Computed values

r²SCAN predicts that H_i in the interfacial region of SiO2 on Si(111) (Δz = 9.0 Å into Si from interface 2, 2 Si bonded in the +1 state, 1 Si in the -1 state) (remark: one site in one model; shallow levels aren't counted) has a stable defect charge at E_F − E_V = 0, with E_V that of Si of 1 e and a stable defect charge at the n-type limit of the Si gap (E_F = E_CBM) of -1 e.